compound	symmetry	method	volume [Å³ per atom]
strontium rhodium phosphide (SrRh<sub>2</sub>P<sub>4</sub>)	I4/mmm	r²SCAN	18.4